Compound & Symmetry & Case & Functional & Remark & Result \\
\hline
Zr$_8$C$_3$N$_4$ & C2/m & - & r²SCAN+SOC & - & DOS within ~0.4 eV of E$_F$ 0.250 states/eV per atom \\
Cu$_2$CrSe$_4$ & - & bismuth on the copper site in a sheet, substituted fraction x = 1/8 & r2SCAN & - & thickness between the outermost atoms 2.949 Å; ⟨d$_{NN}$⟩ (dopant site, 4-fold coordination) 2.742 Å; change in the in-plane area per atom 9.162 % \\
CoAgCu$_5$ & R3m & - & r2SCAN & - & E$_{form}$ 0.13 eV/atom \\
LiF$_2$H & P6$_3$/mmc & neutral missing fluorine atom, 32 atoms per supercell & HSE06 & - & calculated largest E$_g$ near the Fermi energy 4.462 eV; calculated energy separation between the highest filled and lowest empty states 4.462 eV; total spin magnetic moment of the cell 1 μB; maximum site-projected spin moment 0.338 μB \\
Ta$_4$IrCo(101) surface & P4/mcc & thickness t = 3.9 Å & LDA & - & DOS within ~0.2 eV of E$_F$ 1.196 states/eV per atom \\
WAs$_2$ & C2/m & tin on the tungsten site, with 8.33% tin & HSE06 & - & DOS within ~0.4 eV of E$_F$ 0.310 states/eV per atom \\
Sr$_3$NbAl$_2$O$_9$ & P$\bar{3}$m1 & - & HISS & - & DOS within ~0.4 eV of E$_F$ 0.288 states/eV per atom \\
Zr$_2$Nb$_2$CN$_3$(11$\bar{2}$0) surface & R3m & thickness t = 4.8 Å & PBEsol & - & E$_{surf}$ 2.92 J/m^2 \\
La$_3$BiO & R$\bar{3}$m & fluorine on the oxygen site, substituted fraction x = 1/7 & HSE03 & - & DOS within ~0.4 eV of E$_F$ 0.939 states/eV per atom \\
GdNbO4 & C2/c & Te substituting for Nb, 1 in 4 & PBEsol & doubtful & total spin magnetic moment of the cell 29 μB \\
MgSiO$_3$ post-perovskite & Cmcm & calcium on the magnesium site, substituted fraction x = 1/12 & HSE06 & - & cell length a 2.692 Å; lattice parameter b 9.154 Å; c 6.664 Å; ⟨d$_{NN}$⟩ (dopant site, 8-fold coordination) 2.267 Å; lattice volume change on a per-atom basis 1.517 % \\
WSTe & - & neutral tungsten antisite on the tellurium site in a sheet, 48 atoms per supercell & HSE06 & doubtful & CBM depth below vacuum 4.74 eV \\
TlMo$_2$O$_2$Cl$_7$ & Pmmn & - & PBEsol+DMFT & - & maximum long-time d-shell magnetic moment in the paramagnetic phase 0.914 μB; maximum short-time (τ = 0) d-shell moment 1.736 μB \\
CdZn2SeTe2 & Cm & P substituting for Te (next to 2 Cd and 2 Zn), 1 in 12 & r2SCAN & - & cell length a 14.26 Å; lattice parameter b 4.235 Å; c 6.134 Å; ⟨d$_{NN}$⟩ (dopant site, 4-fold coordination) 2.419 Å; lattice volume change on a per-atom basis -2.069 % \\
Ba$_3$MoO$_6$ & R$\bar{3}$ & - & PBEsol & - & V/N 17.9 Å3/atom \\
Fr$_2$MoCl$_6$ & Fm$\bar{3}$m & - & r²SCAN+D3(BJ) & - & DOS within ~0.4 eV of E$_F$ 0.444 states/eV per atom; electron spin polarization in an energy window around E$_F$ 100 %; maximum site-projected spin moment 1.563 μB \\
Y$_3$Sc$_2$InN$_6$ & Cm & lanthanum on the yttrium site (site 2 of 3), substituted fraction x = 1/6 & HSE06 & doubtful: it includes the strain energy of another functional's geometry & substitutional energy 1.73 eV \\
Mg$_3$NbCo$_8$ & P3m1 & - & r²SCAN+rVV10 & - & DOS within ~0.4 eV of E$_F$ 0.847 states/eV per atom; electron spin polarization in an energy window around E$_F$ -49.04 %; maximum site-projected spin moment 1.854 μB \\
Ni3N & P6322 & Sn substituting for Ni, 1 in 18 & PBEsol & - & DOS within ~0.4 eV of E$_F$ 0.579 states/eV per atom \\
Mn$_2$Ge(10$\bar{1}$0) surface & P6$_3$/mmc & thickness t = 3.6 Å & HISS & - & DOS within ~0.2 eV of E$_F$ 0.287 states/eV per atom; electron spin polarization in an energy window around E$_F$ 39.91 %; maximum site-projected spin moment 4.234 μB \\
TaCrN(10$\bar{1}$0) surface & P31m & thickness t = 17.5 Å & HISS & doubtful: this k-mesh is coarse for a metal & work function Φ 4.12 eV \\
SnGe2 & I41/amd & As substituting for Sn, 1 in 10 & SevenNet-l3i5 (machine-learned potential) & - & substitutional energy 0.27 eV \\
TaNb2W5 & I4/mmm & Mo substituting for Ta, 1 in 4 & r2SCAN & - & DOS within ~0.4 eV of E$_F$ 0.471 states/eV per atom \\
ordered CoGa$_{0.8}$Al$_{0.2}$(110) surface & P4/mmm & thickness t = 4.0 Å & PBEsol & - & net magnetic moment μ 0.32 μ_B/atom \\
Zr$_5$Sn$_3$C & P6$_3$/mcm & antimony on the tin site, substituted fraction x = 1/12 & r²SCAN+rVV10+SOC & doubtful: it includes the strain energy of another functional's geometry & substitutional energy -0.46 eV \\
Sb$_6$S$_4$Te$_5$ & Cm & 2D form, layer count 1 & HSE06+D3(BJ) & - & calculated E$_g$ (direct) 1.250 eV; orientationally averaged effective hole mass (harmonic average) 0.452 m_0 \\
BaZn$_2$AlGe(100) surface & I4mm & thickness t = 8.9 Å & r2SCAN & - & average nearest-neighbor distance 2.754 Å; vertical distance between the film's topmost and bottommost nuclei 7.112 Å; minimum distance between any two atoms 2.523 Å \\
Zr$_3$Te$_2$Se & Cmcm & - & r2SCAN & - & crystal density 7.359 g cm⁻³; average nearest-neighbor distance 2.829 Å; cell length a 11.10 Å; lattice parameter b 6.421 Å; c 7.696 Å; average bond length from Te to its 6 closest atoms 2.919 Å \\
SrNi4O8 & R-3m & F substituting for O (site 2 of 2), 1 in 16 & HSE06 & - & total spin magnetic moment of the cell 5 μB; maximum site-projected spin moment 1.719 μB \\
ScPd$_3$Au$_3$(10$\bar{1}$1) surface & R$\bar{3}$ & thickness t = 11.8 Å & PBEsol & - & work function Φ 4.77 eV \\
Mg$_2$Pt$_6$B & Fm$\bar{3}$m & - & AM05 & - & DOS within ~0.4 eV of E$_F$ 0.491 states/eV per atom \\
ScPd$_4$Ga$_2$Al(10$\bar{1}$0) surface & R$\bar{3}$m & thickness t = 6.3 Å & PBEsol & - & DOS within ~0.2 eV of E$_F$ 0.554 states/eV per atom \\